methylated amorphous SiO2 (a model of SiOCH), with 2.8 Si-CH3 and 1.4 OH per nm², reaction [C4H10O3Si]H* + RuO4 → [C4H10O3Si]RuO3(OH)* at a full inhibitor layer of butyltrihydroxysilane (bound by Si(nBu)(OH)3 → SiC4H11O3* + H*; 2.8 per nm²), less one molecule per cell,, 1.45 nm² cell, gas at 10 Pa by transition-state theory on r2SCAN+rVV10 (remark: not checked against measurements; an unconfirmed saddle; one patch of a glass that a learned potential made; the slab may have a lower form; with estimated vibrations) → log10(ν / s⁻¹) of the reaction out of the adsorbed state at 250 °C 10.6, log10[k(250 °C)/s⁻¹] for the adsorbed precursor state reacting -1.6
bare RuAl(110), Zn atom (in C2H5Zn; bonded to C, and to 2 Ru of the surface) of reacted ZnEt2 (split into C2H5Zn (on Ru) and C2H5 (on Ru)), coverage 1.00 per nm² by RPBE ΔSCF on r2SCAN+rVV10 geometries (remark: its lab check passed, but had no case like this; its calibration, in a metal, may not carry over; other products may be lower) → Zn 2p3/2 core-electron binding energy (CEBE) from EF on a scale anchored to one measured line 1020.88 eV
2H-aluminum nitride, H interstitial next to an Al vacancy, charge 0, spin 1, about Cs symmetry, nucleus: N with 3 Al at 1.87 to 1.89 Å, with the most spin, mean of 2 alike by r2SCAN on HSE06 geometries (remark: in a test radical the isotropic part was over 25% off the all-electron value) → isotropic hyperfine parameter A_iso of ¹⁴N 23.5 MHz, dipolar hyperfine coupling T of ¹⁴N (A∥ = A_iso + 2T) 16.6 MHz
iridium [Fm-3m, #225], Bi on a lattice site by r2SCAN → relaxation volume V_rel calculated with a supercell of 216 lattice sites 8.8 Å^3, minimum interatomic distance between the defect atom and Ir 2.79 Å, Bader charge of the Bi defect atom 0.95 e
In-Ga-Zn oxide (amorphous, 5:1:3 metal atomic ratio), In atom (neighbours O at 2.05, 2.13, 2.20, 2.21 and 2.37 Å; H at 2.20 Å; nearest metal In at 3.09 Å; 2.2 Å from the defect) at interstitial H (charge 0; as H on metal; nearest metals Zn at 1.7 Å, In at 2.2 Å, Zn at 2.6 Å, Ga at 3.0 Å and Ga at 3.2 Å) by r2SCAN (remark: a learned potential made the glass; the structure isn't a minimum in HSE06; this method's Ga and In couplings were 30 to 70% too small in two measured radicals; the isotropic part lacks core polarization; this form is never the stable one in HSE06) → ¹¹⁵In hyperfine tensor average (Axx + Ayy + Azz)/3 -125 MHz, ¹¹⁵In hyperfine coupling tensor principal component (smallest in magnitude) -107 MHz, ¹¹⁵In hyperfine coupling tensor principal component (intermediate in magnitude) -133 MHz, largest-magnitude principal value of the ¹¹⁵In hyperfine tensor -134 MHz
isolated Pd atom on substrate-free 1H-MoTe2 single layer with a through-thickness Te divacancy, one Te atom missing from each face at the same lateral site, at the saddle point for penetration through the sheet by r2SCAN+rVV10 → normal distance to the central plane of the 2D layer 1.14 Å, Bader charge of Pd -0.54 e, Hirshfeld magnetic moment of Pd 0.00 Bohr magnetons, total magnetization 0 Bohr magnetons, shortest palladium–molybdenum distance 2.50 Å, deformation energy, E_def, of the 2D sheet 2.19 eV
gas-phase bond cleavage in ScCl2Br⁻ yielding ScClBr + Cl⁻ by ωB97M-V//ωB97X-D3(BJ) (remark: not checked against measurements; unsure, as CCSD(T) disagrees) → energy of dissociation at 0 K 3.46 eV
(0001) surface of β-Si3N4 with NH2 and NH coverages of 6.0 and 6.0 nm⁻², Cl atom (in Cl4H2NSi2; bonded to Si; Cl-Si 2.05 Å; one of 3 alike) of the adsorbed product of the step N-Si(SiCl3)Cl2* + NH3 → N-Si(SiCl3)Cl(NH2)* + HCl (earlier: Si2Cl6 binds at N-H and loses Cl as HCl; SiCl3 = trichlorosilyl), surface concentration Γ = 0.67 nm⁻² by r2SCAN on r2SCAN+rVV10 geometries (remark: the product may have lower forms) → Cl Bader charge (ground state) -0.75 e, final-state Bader charge of Cl, including the core-hole charge 0.00 e, Bader electrons gained by the adsorbate upon core-hole creation (overestimates the charge transfer) 0.09, highest minus lowest initial-state Cl 2p3/2 core-level shift (CLS) among like atoms 0.16 eV
pristine W(110), reaction Hf(NMe2)4 → Hf(NMe2)3* + NMe2* (Hf(NMe2)4 = tetrakis(dimethylamido)hafnium) at a full inhibitor layer of iodoethane (bound by EtI → C2H4* + I* + ½ H2; 2.7 per nm²), 1.48 nm² of surface per supercell by r2SCAN+rVV10 (remark: not checked against measurements; from a constrained structure, not a true saddle; the inhibitors move aside, over an unknown barrier; the top may be a constrained point on the way into the layer) → energy of the transition state with respect to the separated reactants 0.00 eV, surface reaction barrier starting from the adsorbed state 0.82 eV, ΔE‡ shift of the TS level by the inhibitor (inhibited − uninhibited, best site on each) 3.59 eV
the reaction Si3H8* → SiH3SiH2* + SiH3* on Si-terminated tetragonal WSi2(112) by rev-vdW-DF2 → length of the breaking Si-Si bond at the TS 2.59 Å, rigid-slab imaginary frequency at the first-order saddle point, given as a positive number 161 cm⁻¹, net atomic Bader charges summed over the adsorbate in the transition state 0.03 e, zero-point vibrational energy correction to the forward reaction barrier -0.04 eV
an O vacancy near the interface of HfO2/SiO2 on Si0.75Ge0.25(001) strained to Si, 0.3 Å into the Si0.75Ge0.25 from interface 1, the upper (001) face of Si0.75Ge0.25 against SiO2, total charge 0, reaction: Si-Si + H2O → Si-OH + H-Si by r2SCAN+rVV10 (remark: one path at one site in one model; not checked against measurements) → initial-state energy, EIS, with the lone neutral site and H2O in the gas phase as the energy zero -1.84 eV, energy at the top of the minimum-energy path relative to the unreacted neutral site and isolated H2O 1.37 eV, EFS relative to neutral site + H2O(g) -0.28 eV
beta-gallium oxide [C2/m, #12], Zn substitutional on Ga, charge -1, on the Ga site with 6 O at 1.94 to 2.07 Å, atom: O with 2 Ga at 1.81 to 1.90 Å and 1 Zn at 2.03 Å, 2.0 Å from the defect by r2SCAN ΔSCF (remark: such values missed their lab check) → ΔEB(O 1s) relative to the same site in the perfect lattice -0.84 eV, O 1s binding energy minus its site-averaged value in the defect-free lattice -1.06 eV, initial-state contribution to the O 1s core-level shift relative to the same site in the perfect crystal -0.81 eV, final-state contribution to the O 1s core-level shift relative to the same site in the perfect crystal -0.03 eV
gas-phase dissociation ZrCl2(NEtMe)⁻ → ZrCl(NEtMe)⁻ + Cl by ωB97M-V//ωB97X-D3(BJ) (remark: not checked against measurements) → energy of dissociation at 0 K 5.39 eV
the aqueous cleavage of the Si-H bond of SiF3-H by HF2⁻, 3 further explicit waters, etchant at 1 mol/L, associative path by ωB97M-V/SMD//B3LYP-D4 (remark: this method missed its lab check; rough, as its top isn't a saddle) → gas-phase electronic contribution to ΔG‡ at 25 °C -22.8 kJ/mol, continuum solvation component of the Gibbs free energy barrier at 25 °C 5.9 kJ/mol, ΔZPVE term in ΔG‡ (25 °C) 2.8 kJ/mol, thermal enthalpy term ΔH‡_therm of the Gibbs energy of activation at 25 °C 5.2 kJ/mol, −TΔS‡ at 25 °C 38.5 kJ/mol
an adlayer of N(CH3)3 on Al-terminated D023-ZrAl3(110), 1.47 nm² cell by rev-vdW-DF2 → work function at a coverage of 0.7 per nm² 3.39 eV, mean Bader charge per adsorbate at 0.7 per nm² -0.11 e, work function at a coverage of 1.4 per nm² 2.75 eV, mean Bader charge per adsorbate at 1.4 per nm² -0.13 e, work function at a coverage of 2.0 per nm² 2.34 eV, mean Bader charge per adsorbate at 2.0 per nm² -0.14 e
gas-phase ion-pair formation e⁻ + GaMe3(PMe3) → GaMe3⁻ + PMe3⁺ + e⁻ by PBE0-D3(BJ)//ωB97X-D3(BJ) (remark: not checked against measurements) → 0 K thermochemical limit for the reaction 8.53 eV
amorphous In-Ga-Zn oxide (In:Ga:Zn = 3:1:1), defect-free by HSE06 ΔSCF on r2SCAN geometries (remark: such values missed their lab check; a learned potential made the glass) → change in the mean binding-energy difference O 1s less Ga 2p (relative to crystalline β-Ga2O3, mean over 4 quenched samples) -0.41 eV, change in the mean binding-energy difference O 1s less Ga 2p (relative to crystalline β-Ga2O3, lowest of 4 quenched samples) -0.46 eV, change in the mean binding-energy difference O 1s less Ga 2p (relative to crystalline β-Ga2O3, highest of 4 quenched samples) -0.34 eV, 1 × standard deviation of the change in the average binding-energy difference, O 1s minus Ga 2p, over 4 melt-quenched models 0.05 eV, change in the mean binding-energy difference O 1s less In 3d (relative to crystalline In2O3, mean over 4 quenched samples) -0.03 eV, change in the mean binding-energy difference O 1s less In 3d (relative to crystalline In2O3, lowest of 4 quenched samples) -0.11 eV
bare wurtzite ZnO(10-10), reaction Zn* + 2 HCl(g) + CH3CN(g) → Zn vacancy holding 2 H + ZnCl2(CH3CN)(g) at a top Zn atom (originally bonded to 3 O), 1.34 nm² cell by HSE06-D3(BJ)//r2SCAN+rVV10 (remark: not checked against measurements) → overall reaction energy per atom removed -1.81 eV
bare Cu(111), C atom (bonded to 2 N, and to Cu of the surface) of intact adsorbed 1,3-dimethylimidazol-2-ylidene, coverage 1.14 per nm² by PBEsol ΔSCF on r2SCAN+rVV10 geometries (remark: its lab check passed, but had no case like this) → C 1s core-electron binding energy (CEBE) from EF on a scale anchored to one measured line 285.83 eV
gas-phase dissociation Si(O)HMe → Si(O)Me + H by B2GP-PLYP-D3(BJ)//ωB97X-D3(BJ) (remark: not checked against measurements) → dissociation energy at 0 K 3.50 eV
diamond (carbon), B-vacancy complex, charge -1, spin 1, about C3v symmetry, nucleus: B with 3 C at 1.57 Å, part of the defect, 2.58 Å from the atom with the most spin by r2SCAN on HSE06 geometries → ¹¹B quadrupolar coupling constant CQ 4.11 MHz, ∫(ρ↑ − ρ↓) dV over the atom's Voronoi cell -0.091 electrons
gas-phase dissociation SiCl2(NEtMe)⁻ → SiCl(NEtMe) + Cl⁻ by ωB97M-V//ωB97X-D3(BJ) (remark: not checked against measurements) → energy of dissociation at 0 K 1.40 eV
reaction Mo(CH2CHCH2)Cp(CO)2* → Mo(CH2CHCH2)Cp(CO)* + CO* on Mo(110) precovered with 1.1 (Cp) per nm², slab area 1.75 × 10⁻¹⁴ cm² per cell by RPBE//rev-vdW-DF2 (remark: it may split as it lands) → ETS − EIS, with the adsorbed reactant as initial state 0.31 eV
monolayer MoS2, after replacing 1.4 S per nm² by Cl, 1.40 nm² cell by RPBE//r2SCAN+rVV10 → vacuum-level shift ΔE_vac from the unmodified surface, with the slab-interior potential as reference -0.09 eV
zinc-blende-type GaN alloyed with Mg and Nb at cation fractions of 4.17% and 2.08%, respectively, fully relaxed Ga45Mg2NbN48 supercell, one special quasi-random structure by HSE06 on r2SCAN+rVV10 geometries (remark: this method missed its lab check) → theoretical E_gap (counting any defect levels) 2.8 eV
gas-phase reaction SiCl3(CH2CH2CH3) + Si(OH)(NH2)3 → Si(NH2)3(OSiCl2(CH2CH2CH3)) + HCl, second reactant: a molecular model of a silanol on nitride; surface modeled: silicon nitride by ωB97X-D3(BJ) → entropy of reaction at 298 K and 1 bar -38.9 J/(mol K), ΔZPVE from reactants to products -9.1 kJ/mol
(100) HfF4, reaction HfCl4* → Hf vacancy + HfCl4(g) at a top Hf atom (originally bonded to 6 F), periodic surface cell, 1.52 nm² in area by HSE06-D3(BJ)//r2SCAN+rVV10 (remark: not checked against measurements; a state may be metastable) → desorption energy of the etching product 2.12 eV
MoP [P-6m2], free-standing 1.11 nm thick (0001) film, 7 atomic layers, both faces Mo-terminated, 300 K, current along [11-20] by PBEsol on rescaled r2SCAN geometries (remark: not checked against measurements) → Sharvin conductance per width GSh/W at a Fermi-level offset of -0.2 eV 11.7 G₀/nm, Sharvin conductance per width GSh/W at a Fermi-level offset of -0.1 eV 11.3 G₀/nm, Sharvin conductance per width GSh/W at a Fermi-level offset of +0.1 eV 9.24 G₀/nm, Sharvin conductance per width GSh/W at a Fermi-level offset of +0.2 eV 9.19 G₀/nm
amorphous Ta2N, melt-quenched by PBEsol (remark: a learned potential made the glass) → minimum N–N nearest-neighbour separation 2.45 Å, shortest N–Ta nearest-neighbor distance 1.96 Å, minimum Ta–Ta nearest-neighbour separation 2.56 Å
bare α-Al2O3(0001), surface Al atom (bonded to 3 O, and to O of the adsorbate; 0.3 Å above the adsorbate-free surface's top heavy atom) beside intact adsorbed acetone, coverage 0.73 per nm² by HSE06 ΔSCF on r2SCAN+rVV10 geometries (remark: its calibration, in a metal, may not carry over) → Al 2p3/2 core-level binding energy (CLBE, from the surface's pre-adsorption vacuum level, aligned to one measured peak) 78.41 eV
hexagonal gallium nitride, Mo substitutional on Ga, defect conc. 1E20/cm3, q = +1, 2 unpaired e⁻, directional avg., excl. free-carrier scattering by PBEsol (partly with r2SCAN force constants) + T-matrix and Boltzmann transport (remark: the same calculation in r2SCAN missed its lab check on dopants that give free carriers; the defect's scattering is probably a little low; leaves out scattering by the defect's spin or reorientation; from a small supercell, whose images affect the defect strongly) → LTC at room temperature with the defect modelled solely by changes in interatomic force constants 148 W/(m·K)
amorphous In-Ga oxide (In:Ga = 1:5), O atom (bonded to 3 Ga; 2.65 Å from the defect) at an O vacancy holding two H (charge +2; as one H on metal and a hydroxyl; the missing O was bonded to 1 In and 3 Ga; nearest metals Ga at 1.9 Å, Ga at 2.2 Å, Ga at 2.3 Å, In at 2.5 Å and Ga at 3.6 Å) by r2SCAN (remark: not checked against measurements; a learned potential made the glass; without the cell's charged background, about 0.2 eV higher per unit of positive charge; with the core hole its sign may differ) → O 1s BE shift (initial state only) vs. mean O BE of the defect-free film 0.22 eV, initial-state O 1s core-level shift (CLS) from the same atom's binding energy in the pristine structure 0.12 eV